Calculated properties

ionizing electron–ZnCl(O2CH) collision in the gas phase that yields the ZnCl cation, a neutral O2CH fragment and 2 free electrons by CCSD(T)//ωB97X-D3(BJ) (remark: not checked against measurements) → thermochemical reaction threshold ΔE(0 K) 13.61 eV